compound & symmetry & case & functional & remark & result & experiment \\
\hline
Ru5AuGa6 & Immm & (001) surface, 19.1 Å film & optB88-vdW & - & density of states within about 0.2 eV of the Fermi level 0.584 states/eV per atom & - \\
magnesium vanadium iodide MgVI$_{4}$ & P2/m & - & MS1 & doubtful: it includes the strain energy of another functional's geometry & energy of formation -1.06 eV per atom & - \\
O$_{4}$Rb$_{2}$Te & I4/mmm & - & r2SCAN & - & lattice constant a 4.008 Å; lattice constant c 14.06 Å & - \\
Nb8Pd & - & (001) film, about 14 Å thick ({110} on the underlying cubic axes), with Ta for the outermost Nb & HISS+SOC & - & density of states within about 0.2 eV of the Fermi level 0.820 states/eV per atom & - \\
lithium manganese chloride LiMnCl$_{3}$ & R$\bar{3}$ & - & PBEsol & - & elastic constant C44 13.94 GPa; highest zone-centre vibration of the computed cell 272.8 cm⁻¹; largest spin moment on one atom 4.417 μB; magnetocrystalline anisotropy (positive for an easy axis) 0.001 meV/atom; magnetocrystalline anisotropy per volume (positive for an easy axis) 0.012 MJ/m³; orbital moment of the most magnetic element 0.003 μB & - \\
stannite Ag2CdGeSe4 & I-42m & (100) surface, 11.7 Å film & LDA & - & calculated band gap 0.73 eV & - \\
lanthanum yttrium lutetium oxide La$_{2}$YLuO$_{6}$ & R3 & - & PBEsol & - & energy of formation -3.53 eV per atom & - \\
Ni2In3 & P-3m1 & Y substituting for In (6-fold site), 11.1% Y & PBEsol+DMFT & - & largest lasting moment of a d shell in the paramagnet 0.040 μB; largest instantaneous moment of a d shell 0.958 μB & - \\
magnesium lead fluoride MgPbF$_{6}$ & R$\bar{3}$ & (11$\bar{2}$0) slab, t$_{film}$ = 13.3 Å & r²SCAN+SOC & - & electron affinity 6.39 eV & - \\
O$_{4}$SiZn$_{2}$ & I$\bar{4}$2d & molybdenum incorporated on the silicon sublattice, 1/6 substitution & HSE06 & - & calculated widest gap near the Fermi level 2.955 eV; calculated gap between filled and empty levels 1.404 eV; net spin moment of the cell 2 μB & undoped O4SiZn2 (willemite, R-3): band gap = 5.4 eV \\
MoSTe & Pnma & nitrogen incorporated on the sulfur sublattice, 1/8 substitution & r²SCAN+D3(BJ) & doubtful: the moment doesn't fit the electron count, so bands are partly filled on this k-mesh & net spin moment of the cell 0.556 μB; largest spin moment on one atom 0.083 μB & - \\
TlTaF6 & R-3m & neutral Ta interstitial, 24-atom cell & GW (G₀W₀@r²SCAN) & - & calculated widest gap near the Fermi level 2.796 eV; calculated gap between filled and empty levels 2.427 eV & - \\
Co$_{2}$O$_{7}$P$_{2}$ & C2/m & - & HSE12 & - & net moment 0.55 μB per atom & - \\
molybdenum vanadium tin sulfide MoVSn$_{2}$S$_{8}$ & P3m1 & tellurium incorporated on the sulfur sublattice (site 2 of 8), 1/32 substitution & r²SCAN+D3(BJ) & - & substitution energy 1.37 eV & - \\
tin manganese telluride Sn$_{2}$MnTe$_{4}$ & C2/m & (100) slab, t$_{film}$ = 13.5 Å & PBEsol & - & work function 4.42 eV & - \\
hafnium tantalum vanadium carbide Hf$_{2}$Ta$_{2}$V$_{3}$C$_{7}$ & R$\bar{3}$m & - & rMS-RPBEl & doubtful: it includes the strain energy of another functional's geometry & energy of formation -0.61 eV per atom & - \\
Ga$_{2}$S$_{2}$Te & I4$_{1}$md & arsenic incorporated on the gallium sublattice, 1/12 substitution & HSE06 & - & substitution energy 2.69 eV & - \\
WTiSi2C4 & P3m1 & - & rev-vdW-DF2 & - & density of states within about 0.2 eV of the Fermi level 0.297 states/eV per atom & - \\
magnesium chromium cobalt sulfide Mg$_{2}$CrCo$_{3}$S$_{8}$ & R$\bar{3}$m & zinc incorporated on the cobalt sublattice, 1/6 substitution & MACE-MPA-0 (machine-learned potential) & not the ground state & substitution energy 0.10 eV & - \\
AgBaSbSe$_{3}$ & P2$_{1}$/m & (110) slab, t$_{film}$ = 11.3 Å & HSE06 & - & electron affinity 2.93 eV & - \\
zirconium niobium carbide ZrNb$_{2}$C$_{2}$ & - & (100)-oriented film, around 10 Å in thickness, indices relative to the ordered structure's axes, outermost C exchanged for B & r2SCAN & - & density of states within about 0.2 eV of the Fermi level 0.490 states/eV per atom & - \\
Zr-In-Al compound ZrIn$_{2}$Al & I4/mmm & (100) slab, t$_{film}$ = 8.2 Å & r2SCAN & - & calculated band gap 0.00 eV & - \\
MnFe3Co & Imm2 & - & r2SCAN & doubtful: the result may owe much to the strain of another method's geometry & largest spin moment on one atom 3.002 μB & - \\
MgRuNiAl & F-43m & (110) surface, 16.8 Å film & PBEsol & - & surface energy 2.02 J/m² & - \\
titanium zinc indium nitride Ti$_{4}$ZnInN$_{2}$ & P$\bar{6}$m2 & neutral antisite zinc on the indium sublattice, supercell of 32 atoms & PBEsol & - & density of states within about 0.4 eV of the Fermi level 0.478 states/eV per atom & - \\
Ba2TiSe4 & I4/mmm & (100) surface, 4.9 Å film & HSE06 & doubtful: it includes the strain energy of another functional's geometry & surface energy 0.27 J/m² & - \\
ordered Sn$_{0.5}$Ge$_{1.5}$C$_{3}$ & R3m & - & SG4 & doubtful: it includes the strain energy of another functional's geometry & energy of formation 0.97 eV per atom & - \\
ordered Ga$_{0.25}$Al$_{0.75}$As$_{0.5}$Sb$_{0.25}$P$_{0.25}$ & Pm & - & PBEsol & doubtful & mean electronic relative permittivity 11.11; long-wavelength refractive index (mean over directions) 3.332 & - \\
Y-Co compound Y$_{3}$Co & Pnma & (001) slab, t$_{film}$ = 12.3 Å & HSE06 & - & work function 3.24 eV & - \\
ordered Mg$_{0.5}$Zn$_{0.5}$Se & Pmc2$_{1}$ & (010) slab, t$_{film}$ = 21.3 Å & PBEsol+D3 & - & electron affinity 3.95 eV & - \\
KAgRuF6 & P312 & - & r2SCAN & doubtful: the cell's symmetry or starting geometry may have kept it from a lower structure & largest spin moment on one atom 1.343 μB & - \\
palladium gold phosphide Pd$_{3}$AuP$_{8}$ & R$\bar{3}$ & neutral interstitial oxygen atom, pure-element reservoirs, 24-atom supercell & PBEsol & - & defect formation energy -0.28 eV & - \\